First-principles data

The recoil ejection of AlBr from the surface of initially bare Al(110), then modified (added Br: 6.7 per nm²) (kick along the outward normal to the group AlBr as a whole with ligands that it shared with its neighbours, which has 7 Al-Al, 1 Al-Br and 1 Br-Al bonds to the surface and whose Al lies 2.24 Å below the highest atom, 0.90 nm² cell at 0 K, one trajectory after a recoil of 3.651 eV) was studied in r2SCAN molecular dynamics, where its outward z-displacement of AlBr at time 22.71 fs equals 0.56 Å, its outward z-displacement of AlBr at time 46.06 fs equals 1.04 Å, its outward z-displacement of AlBr at time 71.76 fs equals 1.51 Å, its outward z-displacement of AlBr at time 102.48 fs equals 2.07 Å, its outward z-displacement of AlBr at time 129.75 fs equals 2.54 Å and its outward z-displacement of AlBr at time 160.92 fs equals 3.03 Å.